* BiSbTe3 (space group Cm), sheet, 1-layer: PBE+D3(BJ) reciprocal of the direction-averaged inverse hole effective mass 0.438 mₑ
* Nb2PdS3Se3, neutral vacancy on the Nb sublattice (next to 4 S and 3 Se) in a sheet, 27 atoms per supercell: GGA-PBEsol electronic density of states near the Fermi level (within about 0.4 eV) 0.194 states/eV per atom